DFT results

crystal  space group  case  functional  remark  result
Ca<sub>2</sub>Cu<sub>3</sub>Ge  #194  point defect Sn<sub>Ge</sub>, 1 in 6  HSE  doubtful: it includes the strain energy of another functional's geometry  ΔE<sub>sub</sub> 0.0 eV
LaRh<sub>2</sub>Si<sub>2</sub>N  #139  -  r²SCAN  -  electronic density of states near the Fermi level (within about 0.2 eV) 0.341 states/eV per atom
lithium sulfate (Li<sub>2</sub>SO<sub>4</sub>)  #63  neutral point defect V<sub>S</sub>, 42-atom cell  r²SCAN  -  mean radial shift ⟨Δr⟩ of the defect's first neighbours (negative if inward) -0.405 Å; maximum host-atom displacement Δr<sub>max</sub> 1.124 Å
ordered Mg<sub>0.5</sub>Zn<sub>0.5</sub>Pd  #123  -  PET-OMAD-S (machine-learned potential)  -  enthalpy of formation -0.6 eV/atom
cubic CaSiO3 perovskite  Pm-3m  Fe substituting for Ca, 1 in 8  GGA-PBEsol  -  total spin moment m<sub>s</sub> of the cell 4 μB; highest spin magnetic moment among all atomic sites 3.574 μB
orthorhombic zinc silicon nitride  #33  point defect Fe<sub>Si</sub>, 1 in 8  optB88-vdW  -  computed energy separation between the highest filled and lowest empty states 0.049 eV
Sc<sub>4</sub>SbS<sub>3</sub>  #194  point defect As<sub>Sb</sub>, 1 in 6  r2SCAN+rVV10  doubtful: it includes the strain energy of another functional's geometry  ΔE<sub>sub</sub> -0.9 eV
In<sub>4</sub>GaAlSb<sub>6</sub>  #156  -  PET-MAD-S 1.6 (machine-learned potential)  -  bulk elastic modulus 45 GPa
Hf<sub>3</sub>Ti<sub>2</sub>TaN<sub>6</sub>(010)  #12  4.7 Å film  r²SCAN  -  work function 3.4 eV
Ca<sub>2</sub>Ag<sub>3</sub>In<sub>2</sub>(001)  #12  19.6 Å film  GGA-PBEsol  -  work function 4.0 eV
In3Al2P3Sb2  Cm  -  PET-MAD-S 1.6 (machine-learned potential)  -  lowest q = 0 optical phonon frequency ν<sub>opt</sub> (minus sign if imaginary) 42.05 cm^-1
Y<sub>3</sub>IrCuNiAl<sub>3</sub>  #174  -  SCAN  -  electronic density of states near the Fermi level (within about 0.4 eV) 0.746 states/eV per atom
TaTe2H  R3m  -  rVV10  -  computed largest energy gap near the Fermi level 1.207 eV; computed energy separation between the highest filled and lowest empty states 1.207 eV
CoPtNi<sub>3</sub>(11-20)  #160  6.4 Å film  GGA-PBEsol  -  work function 4.8 eV
Ta<sub>2</sub>Nb<sub>2</sub>Ru  #139  -  r²SCAN  -  a-axis lattice constant 3.217 Å; cell parameter along the c axis 16.40 Å; volumetric mass density 12.70 g/cm^3; avg. NN distance r<sub>NN</sub> 2.781 Å; closest atom–atom distance 2.771 Å
Pt<sub>5</sub>Al(110)  #123  9.8 Å film  HSE  -  electronic density of states near the Fermi level (within about 0.2 eV) 0.574 states/eV per atom
rubidium calcium chloride (RbCaCl<sub>3</sub>)  #161  (11-20) facet, 7.5 Å film  BEEF-vdW  -  IP 7.2 eV
NbIr  Pmma  Hf substituting for Nb (site 1 of 2), 1 in 12  GGA-PBEsol  -  electronic density of states near the Fermi level (within about 0.4 eV) 0.860 states/eV per atom
Ca<sub>2</sub>Pd<sub>2</sub>Ge(100)  #15  9.4 Å film  r2SCAN+SOC  -  work function 2.9 eV
AgCu<sub>3</sub>  #166  -  EAM (force field)  -  lowest q = 0 optical phonon frequency ν<sub>opt</sub> (minus sign if imaginary) 36.87 cm^-1
Cs<sub>2</sub>PdTeSe  #26  -  r²SCAN  doubtful: the cell and its end members may not have kept one structure  alloy formation enthalpy from the Pbam parent compounds Cs<sub>2</sub>PdTe<sub>2</sub> and Cs<sub>2</sub>PdSe<sub>2</sub> 6.033 meV per atom
BaSr<sub>4</sub>Ca<sub>4</sub>  #139  point defect K<sub>Sr</sub>, 1 in 12  r²SCAN  -  electronic density of states near the Fermi level (within about 0.4 eV) 1.195 states/eV per atom
Bi<sub>3</sub>AsTe<sub>3</sub>(010)  #11  10.8 Å film  r²SCAN  -  computed E<sub>gap</sub> 0.0 eV
BaNi<sub>2</sub>Sn<sub>2</sub>O<sub>7</sub>  #139  neutral point defect V<sub>O</sub> (6-fold site), 24-atom cell, from the pure elements  GGA-PBEsol  not the ground state  defect formation enthalpy ΔH<sub>f</sub> 4.1 eV